quartz-type GeO2, H interstitial (H_i), total magnetic moment 0 μB for q = +1 and 1 μB for q = 0
functional: HISS
remark: one charge is never the lowest (negative U)
offset ΔQ of the potential energy curve minima for charge states +1 and 0: 6.52 amu^½ Å
peak atomic displacement for the +1/0 charge-state pair: 0.49 Å

m-HfO2, La–C complex (La_Hf–C_O), on O bonded to 4 Hf at 2.20 Å on average, magnetization 1 μB per cell at charge 0 and 0 μB per cell at charge -1
functional: HSE06 hybrid DFT
offset ΔQ of the potential energy curve minima for charge states 0 and -1: 2.84 amu^½ Å
peak atomic displacement for the 0/-1 charge-state pair: 0.14 Å

hexagonal La2O3 (space group P-3m1), Ni on La's site, net spin 5 μB at charge +2 and 4 μB at charge +1
functional: HSE06 hybrid DFT
remark: the same atoms are lower as another defect; the spin is unsure
offset ΔQ of the potential energy curve minima for charge states +2 and +1: 5.98 amu^½ Å
peak atomic displacement for the +2/+1 charge-state pair: 0.74 Å

3C-SiC (space group F-43m), Au substitutional on Si (Au_Si), total magnetic moment 3 μB for q = 0 and 2 μB for q = -1
functional: r2SCAN meta-GGA
remark: the spin is unsure
offset ΔQ of the potential energy curve minima for charge states 0 and -1: 0.97 amu^½ Å
peak atomic displacement for the 0/-1 charge-state pair: 0.05 Å

InGaZnO4 (space group P2/m), O–Hf complex (O_i–Hf_In), ordered cation arrangement, at the In site with 6 O nearest neighbours, mean distance 2.19 Å, net magnetization 1 μB in charge state +2 and 0 μB in charge state +1
functional: HSE06 hybrid DFT
offset ΔQ of the potential energy curve minima for charge states +2 and +1: 3.45 amu^½ Å
peak atomic displacement for the +2/+1 charge-state pair: 0.19 Å

Ga on Hf's site near the interface of amorphous HfO2 on amorphous In3GaZn2O8, 5.8 Å into the amorphous HfO2 from interface 1, at a site bonded to 6 O
functional: HSE06 hybrid DFT
remark: one site in one model; involves a charge at which the stack's own anions bond to each other; this method missed its lab check; includes rebonding
total mass-weighted displacement, +1/-1: 12.2 amu^½ Å

CuAu-I ordered InGaAs2 (space group P-4m2), Ag substitutional on Ga (Ag_Ga), total magnetic moment 1 μB for q = -1 and 0 μB for q = -2
functional: HSE06 hybrid DFT
offset ΔQ of the potential energy curve minima for charge states -1 and -2: 2.25 amu^½ Å
peak atomic displacement for the -1/-2 charge-state pair: 0.08 Å

interstitial H near the interface of SiO2 on Si(001) (model 2), 7.0 Å into the Si from interface 2, bonded to 2 Si at charge +1, bonded to 1 Si at charge -1
functional: HSE06 hybrid DFT
remark: one site in one model; its depth differs with its charge; this method missed its lab check; includes rebonding
total mass-weighted displacement, +1/-1: 4.8 amu^½ Å

GaN, vacancy–P complex (V_Ga–P_N), total magnetic moment 1 μB for q = -2 and 0 μB for q = -3
functional: HSE06 hybrid DFT
remark: the same atoms are lower as another defect
offset ΔQ of the potential energy curve minima for charge states -2 and -3: 1.73 amu^½ Å
peak atomic displacement for the -2/-3 charge-state pair: 0.17 Å

GaAs, vacancy–Ga complex (V_As–Ga_As), μ_tot(q = +1) = 0 μB, μ_tot(q = 0) = 1 μB, q = 0 in a metastable atomic configuration
functional: DD-r²SCAN
offset ΔQ of the potential energy curve minima for charge states +1 and 0: 6.82 amu^½ Å
peak atomic displacement for the +1/0 charge-state pair: 0.56 Å

AlN, Be substitutional on Al (Be_Al), total magnetic moment 1 μB for q = 0 and 0 μB for q = -1
functional: r2SCAN meta-GGA
offset ΔQ of the potential energy curve minima for charge states 0 and -1: 1.93 amu^½ Å
peak atomic displacement for the 0/-1 charge-state pair: 0.42 Å

tetragonal SrTiO3 (space group I4/mcm), vacancy of Ti, net spin 0 μB at charge 0 and 1 μB at charge -1, in a metastable form at charge 0
functional: HISS
remark: a lower electronic state was found; one charge is never the lowest (negative U); depends on the cell's size; may include a distortion of the host itself
offset ΔQ of the potential energy curve minima for charge states 0 and -1: 4.30 amu^½ Å
peak atomic displacement for the 0/-1 charge-state pair: 0.57 Å

cubic In2O3, Te substitutional on O (Te_O), μ_tot(q = +6) = 0 μB, μ_tot(q = +5) = 1 μB, q = +6 in a metastable atomic configuration
functional: r2SCAN meta-GGA
remark: it has rearranged away from the named sites; a lower state was found; one charge is never the lowest (negative U); an unsure charge correction
offset ΔQ of the potential energy curve minima for charge states +6 and +5: 7.09 amu^½ Å
peak atomic displacement for the +6/+5 charge-state pair: 0.60 Å

quartz (SiO2) (space group P3221), Hf–F complex (Hf_Si–F_O), μ_tot(q = 0) = 1 μB, μ_tot(q = -1) = 0 μB, q = 0 in a metastable atomic configuration
functional: HSE06 hybrid DFT
remark: one charge is never the lowest (negative U); it has rearranged away from the named sites
offset ΔQ of the potential energy curve minima for charge states 0 and -1: 8.49 amu^½ Å
peak atomic displacement for the 0/-1 charge-state pair: 1.18 Å

an O vacancy near the interface of SiO2 on relaxed Si0.25Ge0.75(001), 3.1 Å into the amorphous SiO2 from interface 1, at a site bonded to 2 Si
functional: HSE06 hybrid DFT
remark: one site in one model; one charge is only metastable; not converged with the cell's size; this method missed its lab check
total mass-weighted displacement, +2/+1: 3.9 amu^½ Å

HfZrO4 (space group Pc), Sr substitutional on Hf (Sr_Hf), total magnetic moment 1 μB for q = +1 and 0 μB for q = 0
functional: HSE06 hybrid DFT
remark: the same atoms are lower as another defect
offset ΔQ of the potential energy curve minima for charge states +1 and 0: 2.83 amu^½ Å
peak atomic displacement for the +1/0 charge-state pair: 0.26 Å

InP, Ti substitutional on In (Ti_In), total magnetic moment 0 μB for q = +1 and 1 μB for q = 0
functional: HSE06 hybrid DFT
offset ΔQ of the potential energy curve minima for charge states +1 and 0: 1.50 amu^½ Å
peak atomic displacement for the +1/0 charge-state pair: 0.07 Å

Si, S–Pt complex (S_Si–Pt_Si), μ_tot(q = -1) = 1 μB, μ_tot(q = -2) = 0 μB, q = -1 in a metastable atomic configuration
functional: HISS
remark: it has rearranged away from the named sites; one charge is never the lowest (negative U)
offset ΔQ of the potential energy curve minima for charge states -1 and -2: 4.96 amu^½ Å
peak atomic displacement for the -1/-2 charge-state pair: 0.45 Å

Cu2O (space group Pn-3m), Zn substitutional on Cu (Zn_Cu), total magnetic moment 0 μB for q = +1 and 1 μB for q = 0
functional: DD-r²SCAN
offset ΔQ of the potential energy curve minima for charge states +1 and 0: 6.43 amu^½ Å
peak atomic displacement for the +1/0 charge-state pair: 0.57 Å

monoclinic ZrO2, As substitutional on O (As_O), on O bonded to 3 Zr at 2.09 Å on average, magnetization 0 μB per cell at charge +3 and 1 μB per cell at charge +2, not the lowest-energy form at charge +3
functional: DD-r²SCAN
remark: it has rearranged away from the named sites; one charge is never the lowest (negative U)
offset ΔQ of the potential energy curve minima for charge states +3 and +2: 4.97 amu^½ Å
peak atomic displacement for the +3/+2 charge-state pair: 0.55 Å

alpha-Al2O3 (space group R-3c), C substitutional on O (C_O), μ_tot(q = +6) = 0 μB, μ_tot(q = +5) = 1 μB, q = +5 in a metastable atomic configuration
functional: HISS
remark: it has rearranged away from the named sites; one charge is never the lowest (negative U); the same atoms are lower as another defect; an unsure charge correction
offset ΔQ of the potential energy curve minima for charge states +6 and +5: 2.88 amu^½ Å
peak atomic displacement for the +6/+5 charge-state pair: 0.39 Å

diamond-cubic Ge (space group Fd-3m), As on Ge's site next to a vacancy of Ge, net spin 1 μB at charge -2 and 0 μB at charge -3
functional: DD-r²SCAN
remark: less sure for a partly filled level; depends on the cell's size
offset ΔQ of the potential energy curve minima for charge states -2 and -3: 1.50 amu^½ Å
peak atomic displacement for the -2/-3 charge-state pair: 0.06 Å

rutile TiO2 (space group P42/mnm), W substitutional on Ti (W_Ti), total magnetic moment 1 μB for q = +1 and 2 μB for q = 0
functional: HSE06 hybrid DFT
remark: depends on the cell's size
offset ΔQ of the potential energy curve minima for charge states +1 and 0: 1.89 amu^½ Å
peak atomic displacement for the +1/0 charge-state pair: 0.10 Å

AlAs, Al-site vacancy (V_Al), total magnetic moment 3 μB for q = 0 and 2 μB for q = -1
functional: DD-r²SCAN
remark: the spin is unsure
offset ΔQ of the potential energy curve minima for charge states 0 and -1: 3.69 amu^½ Å
peak atomic displacement for the 0/-1 charge-state pair: 0.21 Å